First-principles data

Compound	Space group	Case	Theory	Remark	Substitution energy [eV]
Pb4SnSe4Te	Cm	antimony substitutional on lead (site 2 of 4), 1 in 12	rMS-RPBEl	doubtful: it includes the strain energy of another functional's geometry	1.39
CaYB2O6	R-3	Al substituting for B, 1 in 8	DFT-LDA	doubtful: it includes the strain energy of another functional's geometry	-0.85
K5PdO2Br	P4/mmm	cesium substitutional on potassium (10-fold site), 1 in 20	r²SCAN	-	0.14
ScCoGa3	Pm-3m	Si substituting for Ga (14-fold site), 1 in 18	r²SCAN+SOC	-	0.15